First-principles data

reaction Ru(CH2CHCH2)(CH2CCH2)(cod)* → Ru(CH2CHCH2)(cod)* + CH2CCH2* on Ru(0001), cod: 1,5-cyclooctadiene by r²SCAN+rVV10//rev-vdW-DF2 (remark: the same calculation in rev-vdW-DF2 missed its lab check; a bond is so stretched that an adsorbate may be little more than its pieces; the barrier may be far too high, as the path may not begin at the reactant's lowest pose) => energy barrier for the surface reaction from the adsorbed initial state 0.52 eV